Task: estimate the HSE06 result for V_O filled by one H in amorphous InGaZnO₄ (cooling rate = 3 K/ps) (remark: a learned potential made the glass; not checked against measurements; the RPA puts such levels lower in energy; leaves out sites that trap nothing; some of its traps are shallow in r2SCAN, and may ionise in a larger cell).
Answer: standard deviation over sites of the transition level (+1/-1) 0.27 eV and standard deviation over sites of the transition level (+1/-1, after any downhill hop at each charge) 0.20 eV